First-principles data

## AlAs, -1.2% uniaxial strain along [110]
DFT (PBEsol) results
calculated direct band gap: 1.848 eV
measured: unstrained AlAs (zincblende, F-43m): smallest direct gap 3.14 eV (300 K, transmission)

## cristobalite-like BPO4
DFT-LDA results
calculated direct band gap: 8.047 eV